First-principles data

formula; space group; experimental value; method; shear modulus [GPa]; Young's modulus [GPa]
orthorhombic ReW3C4; Fmm2, No. 42; -; r2SCAN; 309; 743
triclinic InHg3AgTeS4; P1, No. 1; -; r2SCAN+rVV10; 13; 36
orthorhombic ZnCaBa; Cmcm, No. 63; -; r2SCAN; 10; 25
tetragonal W4Ta; I4/m, No. 87; Ta0.2W0.8 (alloy, Im-3m): Young's modulus 321 GPa (polycrystal, powder metallurgy, read from smoothed curve); r2SCAN; 136; 354
orthorhombic ZnBeAsI; Pna2_1, No. 33; -; r2SCAN+rVV10; 25; 62
ScHfZr2N4; R-3m; -; r2SCAN; 168; 412
monoclinic GaInMg8Li2O12; C2/m, No. 12; -; r2SCAN+rVV10; 124; 298
trigonal Hf8PdC4Br8; P3m1, No. 156; -; PBEsol; 23; 60
B11C3N10; P-6m2; -; r2SCAN; 89; 216
monoclinic ZrHfS3; C2/m, No. 12; -; r2SCAN; 52; 131
MnP-type PtSi; -; -; r2SCAN; 76; 202
Mg2ScSbN4; C2/c; -; r2SCAN+rVV10; 144; 341
orthorhombic Sn5Zn3Hg2P10; Fdd2, No. 43; -; r2SCAN+rVV10; 39; 98
Ba4Al6O12Te; I-43m; -; r2SCAN; 42; 109
rhombohedral BaSiF6; R-3m, No. 166; -; r2SCAN; 29; 75
Ta2CuAl3; P63/mmc; -; r2SCAN; 131; 315
cubic Sc2Pd2O7; Fd-3m, No. 227; -; r2SCAN; 112; 288
InPO4; P3121; -; r2SCAN; 11; 27
HgSn10As30; R-3m; -; r2SCAN+rVV10; 16; 40
RuW17S36; Amm2; -; r2SCAN+rVV10; 41; 99
AsSeF; Pmn21; -; r2SCAN+rVV10; 9; 23
tetragonal Pd13Mg3Si2; P4/mmm, No. 123; -; PBEsol; 53; 142
orthorhombic NiBa2O3; Immm, No. 71; -; r2SCAN; 47; 122
rhombohedral Pt2Ti3C2; R-3m, No. 166; -; r2SCAN; 104; 269
eta-Fe2C; -; -; r2SCAN; 107; 279
tetragonal Pd3Te; I-4, No. 82; -; r2SCAN; 12; 34
CoNi3H4; Pm-3m; -; r2SCAN; 71; 189
rhombohedral Al9Ga7SiAs15; R3m, No. 160; -; r2SCAN; 39; 99
monoclinic Ti15PbRb16O40; Cm, No. 8; -; r2SCAN+U; 31; 79
rhombohedral AuCa2C8; R-3m, No. 166; -; r2SCAN; 67; 165
LaFeOsSi2; I-4m2; -; r2SCAN; 74; 185
trigonal Sn2HgCaP2; P-3m1, No. 164; -; r2SCAN+rVV10; 23; 58